Computed values

According to r2SCAN meta-GGA, melt-quenched amorphous Zr65W14Cu12Si9 (remark: a learned potential made the glass; this method failed its lab check) has a κ_tot at 600 K of 9.41 W/(m K).